amorphous SiO$_2$ with 4.1 OH per 100 Å² of surface, dicarbonyl(cyclopentadienyl)cobalt adsorbed on a full inhibitor layer of acetic acid (bound by AcOH + OH* → C2H3O2* + H2O; 3.4 per nm²), lateral cell area: 1.45 nm² by r²SCAN+rVV10 (remark: one patch of a glass that a learned potential made; the slab has a lower form) → minimum interatomic distance between O of the adsorbed molecule and C of the inhibitor layer 2.85 angstrom, vertical position of the precursor's Co atom relative to the topmost non-hydrogen atom of the unperturbed layer, positive above -0.3 angstrom, adsorbate net charge from Bader analysis 0.01 e
a-HfO$_2$ (F coverage: 6.7 nm⁻²), reaction MoO2Cl2 → MoO2Cl* + Cl* (with one of the surface's O pulled off it and onto the Mo in the product's settled form), lateral cell area: 1.19 nm² by optB88-vdW//r²SCAN+rVV10 (remark: r2SCAN+rVV10 missed its lab check on barriers; includes a rearrangement of the surface; one patch of a glass that a learned potential made; the slab has a lower form) → energy barrier with respect to the adsorbed state 0.53 eV
bare TiN(100) surface, (1,3-cyclohexadiene)(p-cymene)ruthenium adsorbed on a full inhibitor layer of butanethiol (bound by BuSH → C4H9S* + ½ H2; 5.6 per nm²), supercell area 1.78 nm², p$_{gas}$ = 10 Pa by transition-state theory on optB88-vdW//r²SCAN+rVV10 (remark: not checked against measurements; its electronic state is in doubt; the reference layer relaxed to a lower form; with estimated vibrations) → lg θ$_{eq}$ for molecular adsorption at 250 °C, with no reactions considered -8.6
bare Cu(111), tricarbonyl(trimethylenemethane)ruthenium adsorbed on a full inhibitor layer of (dimethylamino)dimethyl(octyl)silane (bound by SiMe2(nOct)(NMe2) → SiC12H28N* + ½ H2; 1.3 per nm²), 1.48 nm² cell, gas at 10 Pa by transition-state theory on optB88-vdW//r²SCAN+rVV10 (remark: not checked against measurements; with estimated vibrations) → lg θ$_{eq}$ for molecular adsorption at 250 °C, with no reactions considered -7.3
W(110) (clean surface), reaction MoO2(acac)2 → MoO(acac)2* + O* (MoO2(acac)2 = bis(acetylacetonato)dioxomolybdenum) at a full inhibitor layer of butanethiol (bound by BuSH → C4H9S* + ½ H2; 6.1 per nm²), less one molecule per cell,, supercell area 1.48 nm², p$_{gas}$ = 10 Pa by transition-state theory on r²SCAN+rVV10 (remark: not checked against measurements; from a constrained structure, not a true saddle; the inhibitors move aside, over an unknown barrier; the product can fall back, so it assumes a further step that takes 1 s; the reference layer relaxed to a lower form; the top may be a constrained point on the way into the layer; with estimated vibrations) → log10 of the net turnover frequency in s⁻¹ at 150 °C, neglecting competing reactions -31.0, log10 of the net turnover frequency in s⁻¹ at 250 °C, neglecting competing reactions -27.3, log10 of the net turnover frequency in s⁻¹ at 350 °C, neglecting competing reactions -26.0
Ru(0001) (clean surface), reaction Si(OH)(OtBu)3 → C12H27O4Si* + H* (by O-H scission; Si(OH)(OtBu)3 = tris(tert-butoxy)(hydroxy)silane) at a full inhibitor layer of aniline (bound by aniline → C6H6N* + ½ H2; 1.9 per nm²), less one molecule per cell,, supercell area 1.57 nm², p$_{gas}$ = 10 Pa by transition-state theory on r²SCAN+rVV10 (remark: not checked against measurements; an unconfirmed saddle; assumes that the H is carried off; other bonds change too; with estimated vibrations) → log10 of the net turnover frequency in s⁻¹ at 150 °C, neglecting competing reactions 4.2, log10 of the net turnover frequency in s⁻¹ at 250 °C, neglecting competing reactions 4.2, log10 of the net turnover frequency in s⁻¹ at 350 °C, neglecting competing reactions 4.1